[DFT-HSE06] Cs2GeP2 [Ibam, no. 72], (100) biaxial strain, ε_∥ = -3.6%, ε_⊥ = 0 (remark: without LO-TO splitting): highest zone-center phonon = 385 cm⁻¹
[PET-OMat-S (machine-learned potential)] Hf3Au [Pm-3n, no. 223] (remark: without LO-TO splitting): highest zone-center phonon = 198 cm⁻¹
[DFT-r2SCAN] CsCaInBr2Cl4 [C2] (remark: without LO-TO splitting): highest zone-center phonon = 260 cm⁻¹
[DFT-PBEsol] Ti5Si [Cmmm, no. 65] (remark: doubtful: it relaxed to a cell whose proportions differ from the given one's by over 8%; without LO-TO splitting): highest zone-center phonon = 303 cm⁻¹
[DFT-r2SCAN] TiNi2Si [Fm-3m] (remark: without LO-TO splitting): highest zone-center phonon = 312 cm⁻¹
[EAM (force field)] CoAl4 [R-3m, no. 166] (remark: without LO-TO splitting): highest zone-center phonon = 291 cm⁻¹
[MACE-MPA-0 (machine-learned potential)] B4PAs2Sb [R3m] (remark: without LO-TO splitting): highest zone-center phonon = 596 cm⁻¹
[DFT-PBEsol] chalcopyrite magnesium germanium phosphide, uniaxial strain ∥ [001]: +2.4%, transverse dimensions constant (remark: without LO-TO splitting): highest zone-center phonon = 370 cm⁻¹